DFT results

Q: What does DFT-HSE06 give for a P_La center in rhombohedral lanthanum aluminate (remark: a further charge may be stable)?
A: The highest thermodynamically stable charge state is 2 e and the lowest stable charge state is 0.00 e.

Q: What does r2SCAN with HSE06 band edges give for a Sn_P center in tetragonal AlInP₂ (space group P4̄m2) (remark: a charge may not be stable; this method missed its lab check)?
A: The highest thermodynamically stable charge state is 2 e.

Q: What does DD-RSH-CAM give for a Bi_Se center in orthorhombic germanium selenide (remark: a charge may not be stable; a further charge may be stable; this method missed its lab check)?
A: The highest thermodynamically stable charge state is 1 e.

Q: What does r2SCAN+rVV10 with HSE06 band edges give for an In_Bi center in rhombohedral bismuth telluride (remark: a further charge may be stable; a charge may not be stable; this method missed its lab check)?
A: The highest thermodynamically stable charge state is 0.00 e and the lowest stable charge state is -1 e.

Task: estimate the r2SCAN with HSE06 band edges result for an Asᵢ center in cubic S₃SeZn₄ (space group P4̄3m) (an ordered alloy) (remark: a lower state may be missing; the guest may have taken a host atom's site; a further charge may be stable).
Answer: highest thermodynamically stable charge state 3 e

Q: What does DFT-HSE06 give for a Moᵢ center in triclinic Ge₄S₃Se (space group P1̄) (an ordered alloy) (remark: a lower state may be missing; a charge may not be stable; a further charge may be stable; this method missed its lab check)?
A: The highest thermodynamically stable charge state is 4 e and the lowest stable charge state is -4 e.

Task: estimate the DFT-HSE06 result for a Si_Ga center in tetragonal AlGaSb₂ (space group P4̄m2) (an ordered alloy) (remark: this method missed its lab check).
Answer: highest thermodynamically stable charge state 1 e and lowest stable charge state 0.00 e

Task: estimate the DD-RSH-CAM result for a Nᵢ center in cubic AlAs₈Ga₇ (space group F4̄3m) (an ordered alloy) (remark: a lower state may be missing; this method missed its lab check).
Answer: highest thermodynamically stable charge state 0.00 e and lowest stable charge state -1 e

Q: What does DFT-HSE06 give for a Re_Zr center in HZO (space group P1̄) (an ordered alloy) (remark: a further charge may be stable)?
A: The highest thermodynamically stable charge state is 3 e and the lowest stable charge state is -5 e.

Q: What does DD-RSH-CAM give for a Ce_Ti center in anatase (titanium dioxide) (remark: the carriers may be the host's own; a charge may not be stable; a further charge may be stable; not checked against measurements)?
A: The highest thermodynamically stable charge state is 3 e.

Q: What does DFT-HSE06 give for a Nb_La center in bixbyite lanthanum oxide (on the 24d site with 6 O neighbours at a mean 2.45 Å)?
A: The highest thermodynamically stable charge state is 2 e.

Task: estimate the DFT-HSE06 result for Co_Zr defect in a free-standing 1T-ZrS₂ monolayer (remark: a charge is only barely stable).
Answer: q_max (stable charge states) 1 e and most negative stable charge state -2 e

Task: estimate the DD-RSH-CAM result for a Br_P center in cubic AsIn₄P₃ (space group P4̄3m) (an ordered alloy).
Answer: highest thermodynamically stable charge state 2 e and lowest stable charge state 0.00 e

Task: estimate the r2SCAN with HSE06 band edges result for a C_O center in corundum-type gallium oxide (remark: a further charge may be stable).
Answer: highest thermodynamically stable charge state 6 e

Q: What does DD-RSH-CAM give for an In_Mg center in orthorhombic MgO₂Zn (space group Pmc2₁) (an ordered alloy) (remark: a lower state may be missing; a further charge may be stable; this method missed its lab check)?
A: The highest thermodynamically stable charge state is 1 e.

Task: estimate the DD-RSH-CAM result for a Pt_Bi center in rhombohedral bismuth selenide (space group R3̄m) (remark: a further charge may be stable; this method missed its lab check).
Answer: highest thermodynamically stable charge state 1 e and lowest stable charge state -1 e